## RuSeTe in P213
HISS results
calculated direct band gap: 1.831 eV

## TiAs2-type hafnium diantimonide, (010) facet, 18.7 Å thick film
SG4 results
DOS within ~0.2 eV of E$_{F}$: 0.498 states/eV per atom

## Sr$_{2}$SbBr in #166, Te dopant on a Sb site ($\mathrm{Te_{Sb}}$), on 1 of 7 sublattice sites
HSE06 results
remark: doubtful: it includes the strain energy of another functional's geometry
substitutional energy: -0.48 eV

## Cd4ZnSe3STe in C2
r²SCAN results
effective mass of electrons: 0.10 m_0

## MgYHgTl in #216, neutral Y antisite on the Mg site ($\mathrm{Y_{Mg}}$), 32-atom supercell, elemental reference states
PBEsol results
formation enthalpy: -0.05 eV

## SrHOBr in #12
r²SCAN results
ΔH$_{f}$: -2.25 eV atom⁻¹

## Cr8Rh in I4/mmm, (101) surface, 8.1 Å film
HISS results
remark: doubtful: it includes the strain energy of another functional's geometry
E$_{surf}$: 3.37 J/m^2

## Y$_{3}$Sc$_{3}$In$_{2}$N$_{8}$ in #6, neutral In vacancy ($\mathrm{V_{In}}$) (site 2 of 2), simulation box of 32 atoms
HSE06 results
remark: doubtful: the run may have ended in a false, metastable or unconverged electronic or spin state
calculated largest gap near E$_{F}$: 0.651 eV
calculated electronic gap between occupied and empty levels: 0.000 eV
largest single-site spin moment (m$_{max}$): 0.557 Bohr magnetons

## cubic double perovskite Ba$_{2}$CaReO$_{6}$, La dopant on a Ba site ($\mathrm{La_{Ba}}$), on 1 of 8 sublattice sites
r²SCAN results
lattice parameter along the a axis: 8.341 Å
average distance from the impurity site to the 12 nearest atoms: 2.865 Å
change in cell volume per atom: -0.947 %

## LaZn3In in C2/m, Mg substituting for Zn (4-fold site), 1 in 18
r²SCAN results
DOS within ~0.4 eV of E$_{F}$: 0.431 states/eV per atom

## LaPt$_{2}$Ag$_{3}$ in #191, Sr dopant on a La site ($\mathrm{Sr_{La}}$), on 1 of 6 sublattice sites
r²SCAN results
DOS within ~0.4 eV of E$_{F}$: 0.312 states/eV per atom

## VWIr$_{2}$ in #123, neutral Ir antisite on the vanadium site ($\mathrm{Ir_{V}}$), 32-atom supercell, elemental reference states
r²SCAN results
formation enthalpy: 0.39 eV

## Sr$_{2}$CaPt$_{8}$Pd in #12, neutral Sr interstitial ($\mathrm{Sr_{i}}$), 36-atom supercell, elemental reference states
vdW-DF2 results
remark: doubtful: it includes the strain energy of another functional's geometry
formation enthalpy: 3.17 eV

## ZrCrMo$_{5}$P$_{4}$ in #38
AM05 results
remark: doubtful: it includes the strain energy of another functional's geometry
mixing enthalpy with respect to P$\bar{6}$m2 ZrCr$_{6}$P$_{4}$ and P$\bar{6}$m2 ZrMo$_{6}$P$_{4}$: 19.88 meV atom⁻¹

## HfAu$_{5}$ in #12, (110) facet, 14.4 Å thick film
r²SCAN results
E$_{surf}$: 1.23 J/m^2

## Ti$_{3}$MoC$_{3}$N in #160, (11$\bar{2}$0) facet, 7.6 Å thick film
r²SCAN results
average distance from each atom to its closest neighbor: 2.046 Å
distance between the top and bottom atomic planes of the slab: 6.203 Å
minimum distance between any two atoms: 1.973 Å

## Ca$_{2}$AlO$_{4}$ in #139, Cd dopant on an Al site ($\mathrm{Cd_{Al}}$), on 1 of 5 sublattice sites
GAM results
DOS within ~0.4 eV of E$_{F}$: 0.593 states/eV per atom

## CaZn$_{4}$Al$_{2}$ in #139
HSE06 results
remark: doubtful: it includes the strain energy of another functional's geometry
ΔH$_{f}$: -0.11 eV atom⁻¹

## Zr$_{2}$PbC MAX phase, (11$\bar{2}$0) facet, 5.1 Å thick film
HSE06 results
remark: doubtful: it includes the strain energy of another functional's geometry
E$_{surf}$: 1.90 J/m^2

## TiPt3Si6 in P3m1, (11-20) surface, 3.8 Å film
v2-sregTM results
E$_{vac}$ − E$_{F}$: 4.76 eV

## ordered In$_{0.25}$Ga$_{0.75}$P$_{0.75}$As$_{0.25}$ in #160, neutral Ga vacancy ($\mathrm{V_{Ga}}$) (site 1 of 3), 32-atom supercell, elemental reference states
PBEsol results
remark: doubtful
formation enthalpy: 1.99 eV

## Ca$_{2}$AsH in #129, (100) facet, 6.5 Å thick film
GW (G₀W₀@r2SCAN) results
calculated direct band gap: 3.004 eV

## CoNiAl6 in R3m, neutral Al vacancy (site 1 of 6), 32-atom cell, from the pure elements
SevenNet-l3i5 (machine-learned potential) results
formation enthalpy: 0.55 eV

## ordered In$_{0.5}$Ga$_{0.5}$S$_{0.25}$Se$_{0.75}$ in #6, neutral Se antisite on the S site ($\mathrm{Se_{S}}$) (next to 3 Ga), 32-atom supercell, elemental reference states
r2SCAN+D3(BJ) results
formation enthalpy: 0.16 eV